Simulation summary

Compound & Symmetry & System & Theory & Mean outward shift of the defect site's first shell of neighbours [Å] & Largest shift of a host atom [Å] \\
\hline
ThCu$_2$H$_2$ & P6/mmm, no. 191 & neutral Th vacancy, 30-atom simulation cell & r²SCAN & 0.058 & 0.070 \\
WMo$_3$Se$_8$ & Pmm2, no. 25 & neutral Se on the Mo site (site 1 of 3), 24-atom simulation cell & r2SCAN+rVV10 & 0.115 & 0.169 \\
ditantalum silicide & I4/mcm, no. 140 & neutral Ta on the Si site, 24-atom simulation cell & PBE & 0.053 & 0.063 \\
MgZn$_7$O$_8$ & Pm, no. 6 & neutral O vacancy (site 3 of 8), 32-atom simulation cell & PBE & -0.185 & 0.220 \\
Hf$_4$AuAgAl$_6$ & C2/m, no. 12 & neutral Al vacancy (next to 2 Ag and 4 Al), 36-atom simulation cell & PBEsol & -0.129 & 0.168 \\
NiPtK4H4 & P4/mmm & neutral potassium monovacancy (V_{K}) (5-fold site), 30-atom cell & PBEsol & 0.140 & 0.910 \\
TiNb$_2$Mo$_2$N$_5$ & P3m1, no. 156 & neutral Nb vacancy (site 1 of 2), 40-atom simulation cell & PBE & 0.085 & 0.323 \\
Hf$_6$O & P$\bar{3}$1c, no. 163 & neutral O vacancy, 42-atom simulation cell & r²SCAN & -0.006 & 0.013 \\
SnGe3Si2N8 & Pm & neutral N vacancy (site 7 of 8), 28-atom cell & PBEsol & -0.068 & 0.071 \\
nickel thiophosphate & C2/m, no. 12 & neutral P vacancy, 30-atom simulation cell & rev-vdW-DF2 & -0.399 & 1.056 \\
Ta$_2$AsP & Imm2, no. 44 & neutral Ta vacancy (next to 4 As and 2 P), 36-atom simulation cell & PBE & -0.068 & 0.086 \\
rh-indium sesquioxide & - & neutral O vacancy, 40-atom simulation cell & r²SCAN & -0.048 & 0.216 \\
Hf$_2$Ta$_2$TiSe$_{10}$ & P3m1, no. 156 & neutral Se vacancy (site 9 of 10), 45-atom simulation cell & PBE+D3(BJ) & 0.371 & 0.410 \\
InGa2N3 & P3m1 & neutral N vacancy (site 2 of 6), 36-atom cell & PBE & -0.003 & 0.106 \\
MgZnO$_2$ & P$\bar{4}$m2, no. 115 & neutral Zn on the Mg site, 32-atom simulation cell & PBEsol & 0.005 & 0.018 \\
β-trilithium phosphate & - & neutral P vacancy, 32-atom simulation cell & PBE & -0.138 & 0.362 \\
Ta$_3$AlC$_2$ MAX phase & - & neutral Ta vacancy (3-fold site), 48-atom simulation cell & r²SCAN & 0.002 & 0.119 \\
MgCdZn$_2$O$_4$ & P3m1, no. 156 & neutral O vacancy (next to 4 Zn), 32-atom simulation cell & PBEsol & -0.146 & 0.312 \\
Ag$_3$Al$_5$ & Amm2, no. 38 & neutral Al vacancy (site 1 of 4), 32-atom simulation cell & PBEsol & -0.041 & 0.086 \\
shandite-type Ni$_3$Sn$_2$S$_2$ & R$\bar{3}$m, no. 166 & neutral S vacancy, 28-atom simulation cell & PBE & -0.028 & 0.217 \\
Ag$_5$Pb$_2$O$_6$ & P$\bar{3}$1m, no. 162 & neutral Pb on the Ag site (6-fold site), 26-atom simulation cell & PBE & 0.304 & 0.358 \\
In$_2$AlPSb$_2$ & P3m1, no. 156 & neutral In on the Al site, 24-atom simulation cell & PBEsol & 0.129 & 0.161 \\
TaW$_2$SnSe$_3$S$_5$ & P3m1, no. 156 & neutral Se vacancy (next to 3 Ta), 48-atom simulation cell & PBE+D3(BJ) & 0.160 & 0.371 \\
GaAlN$_2$ & Cm, no. 8 & neutral Ga on the Al site (site 1 of 3), 24-atom simulation cell & PBEsol & 0.042 & 0.048 \\